| crystal | symmetry | system | functional | atomic spin population (Voronoi partitioning) [electrons] |
|---|---|---|---|---|
| 4H-CSi | P6_3mc, #186 | Mg-on-Si substitution adjacent to an As-on-Si substitution, 4H polytype, charge 0, spin 1/2, on the quasi-cubic site of Si and the quasi-cubic site of Si, about C1 symmetry, nucleus: Si with 4 C at 1.85 to 1.89 Å, 1.85 Å from the atom with the most spin, the lower in isotropic coupling's size of 2 such | PBEsol on HSE06 geometries | 0.008 |